DFT results

Crystal; Space group; Method; Volume [Å³ per atom]
ZrIrCoAl; F-43m; LDA; 14.3
Pb4Cd2Se3Te3; Cm; r2SCAN; 29.8
Zn₅Si; P6̄2m, hexagonal; PBEsol; 14.6
antifluorite lithium polonide; -; PET-MAD-S 1.6 (machine-learned potential); 25.2